Simulation summary

With r2SCAN+rVV10 on rescaled r2SCAN geometries, we obtain for interstitial N in TaSi2 (P6222) (under 1 bar of N2, if no compound forms) (remark: not checked against measurements) a log₁₀ solubility of N (N/host atomic ratio) at 100 °C of -27.6, a log₁₀ solubility of N (N/host atomic ratio) at 400 °C of -17.4 and a log₁₀ solubility of N (N/host atomic ratio) at 800 °C of -12.7.